First-principles data

Q: What does mBEEF give for CaMg5P4 in P-3m1?
A: The energy of formation is -0.94 eV/atom.